DFT results

dehydrated amorphous SiO2 with strained, exposed Si sites and 1.4 free OH/nm², O atom (bonded to C, and to Si of the surface) of intact adsorbed benzaldehyde, surface coverage 0.69 nm⁻² by r2SCAN ΔSCF on r2SCAN+rVV10 geometries (remark: not checked against measurements; one small patch, and a learned potential made the glass; the surface is metastable, as it has a lower form; at best metastable, as a reacted form is lower) → core-level O 1s binding-energy shift (relative to O bonded to C in gaseous benzaldehyde) 1.95 eV, initial-state part of the O 1s shift (relative to O bonded to C in gaseous benzaldehyde) 2.79 eV, final-state (screening) part of the O 1s shift (relative to O bonded to C in gaseous benzaldehyde) -0.84 eV
the reaction HI* + O* → OH* + I* on Ni/Si-terminated NiSi(010) (axes b < a < c) by RPBE//rev-vdW-DF2 (remark: not checked against measurements) → reaction energy (each species adsorbed separately) -1.11 eV